hybrid DFT (HSE06) gives orthorhombic BMoW [Cmcm] (constrained to the NbWB lattice) a calculated energy band gap of 0.0 eV.
HISS gives cubic AlCo$_{2}$Si [Fm$\bar{3}$m] ((110) in-plane biaxial strain of +1.6%, no out-of-plane cell relaxation) a lowest Γ-point phonon frequency excluding acoustic modes (imaginary reported as negative) of 247.3 cm⁻¹.
rVV10 gives monoclinic GeS [P2$_{1}$/m] a lattice parameter a of 4.244 Å, a b-axis lattice constant of 3.795 Å, a c lattice constant of 5.708 Å, a theoretical density of 3.969 g/cm³, a mean distance to the closest neighbouring atom of 2.509 Å and an interaxial angle β in the conventional cell of 107.7 °. In experiments on GeS (amorphous), the density is 3.31 g/cm³ (freshly precipitated powder).
DFT (PBEsol) predicts that rhombohedral MoNiO$_{3}$ [R$\bar{3}$] (biaxial ε$_{∥}$ = -2%, (0001) plane) has a cell volume per atom of 10 A^3/atom.
PBEsol+SOC gives VAu3 [R-3m] a magnetic moment per atom of 0.8 Bohr magnetons per atom.
WC gives Mg2NiPd3Al2 [I4mm] (remark: doubtful: it includes the strain energy of another functional's geometry) a mixing energy relative to MgNi$_{2}$Al and MgPd$_{2}$Al in the P4/mmm structure of 11.43 meV/atom.
MACE-MPA-0 (machine-learned potential) predicts that monoclinic Hf$_{2}$P$_{6}$Sc$_{3}$Zr [C2/m] has a bulk modulus K of 111 GPa.
DFT (r2SCAN) predicts that cubic MoPtTiV [F$\bar{4}$3m] has a density of electronic states g(E) within roughly 0.2 eV on either side of the Fermi level of 1.059 states/eV per atom, a ⟨v$_{F}$⟩ of 2.520 10⁵ m/s, a ħω_p (directional average) of 3.766 eV and a (ρλ)_avg over directions of 10.47 10⁻¹⁶ Ω m².
HSE12 gives orthorhombic SSc$_{2}$Se$_{2}$ [Immm] (at a pressure of 2 GPa) a calculated energy band gap of 1.4 eV.
HSE06+BSE gives chalcopyrite AlCuS$_{2}$ a refractive index at 589 nm including excitonic effects of 2.562. In experiments on it, the refractive index is 2.4 (chalcopyrite).
rev-vdW-DF2 predicts that MgLaPd2Ga [I-4m2] has a density of electronic states g(E) within roughly 0.2 eV on either side of the Fermi level of 0.573 states/eV per atom.
PET-MAD-S 1.6 (machine-learned potential) gives trigonal Al$_{9}$CuMo$_{2}$ [P312] (remark: without LO-TO splitting) a highest-frequency Γ mode without LO–TO splitting of 392 cm⁻¹.
PET-OMAD-S (machine-learned potential) predicts that rhombohedral Hg$_{2}$SSe$_{4}$Zn$_{3}$ [R3m] (biaxial ε$_{∥}$ = +1.2%, (11$\bar{2}$0) plane) (remark: without LO-TO splitting) has a highest-frequency Γ mode without LO–TO splitting of 299 cm⁻¹.
rVV10 predicts that monoclinic Cl$_{3}$Cu [C2/m] (-3.6% [001] uniaxial strain, lateral dimensions fixed) has a maximum phonon frequency at Γ (simulation cell) of 278.0 cm⁻¹, a largest local spin magnetic moment μ$_{spin}$ of 0.669 μB, an energy difference ΔE with respect to the unstrained lattice of 3.155 meV/atom and a σ$_{uniaxial}$ (tensile > 0) of -1.383 GPa.
DFT (r2SCAN) gives cubic F$_{6}$PbSr [Fm$\bar{3}$m] a m$_{e}$* of 0.99 m_0.
hybrid DFT (HSE06) gives monoclinic Al$_{2}$CuNi [Cm] (remark: doubtful: it includes the strain energy of another functional's geometry) an enthalpy of formation of -0.4 eV atom⁻¹.